Calculations on Yb$_2$Ni$_{12}$As$_7$ (space group P-6) with HSEsol yield an electronic DOS in a window of about ±0.4 eV centered on the Fermi energy of 0.414 states/eV per atom.

Calculations on Na substituting for Sn in 1T-SnSe2 (space group P-3m1) (1 in 9) with rev-vdW-DF2 (remark: doubtful: it includes the strain energy of another functional's geometry) yield a substitution energy E$_{sub}$ of 1.0 eV.

Calculations on the (110) surface of rock-salt SnSe (space group Fm-3m) (6.3 Å film) with revTPSS yield an electron work function of 4.2 eV. Experimentally, SnSe (Pnma) has a work function of 3.9 eV.

With HSE, we obtain for Pb$_2$SnS$_3$(010) surface (space group Pmmn) (6.2 Å film) a ⟨d$_{NN}$⟩ of 2.606 Å, a distance between the top and bottom atomic planes of the slab of 3.983 Å and a smallest interatomic separation of 2.494 Å.